Computed values

Crystal; Space group; System; Theory; Work function [eV]
Nb2C; #164; (01-11) surface plane; r2SCAN+rVV10; 4.42
Ni4Pd2In2N; #139; (114) surface plane, nonmagnetic calculation; DFT (r2SCAN); 4.74
Sc4ZrN4; #166; (0001) surface plane; DFT (r2SCAN); 4.58
TiGeSi; #43; (100) surface plane; DFT (r2SCAN); 3.78
NiTi2S4; #12; (11-2) surface plane; DFT (r2SCAN); 4.95
RhIrSb; #62; (012) surface plane; DFT (r2SCAN); 4.75
Os2HfSn; #225; (110) surface plane; r2SCAN+rVV10; 4.49
Ta2ZnC; #164; (0001) surface plane; DFT (PBEsol); 4.31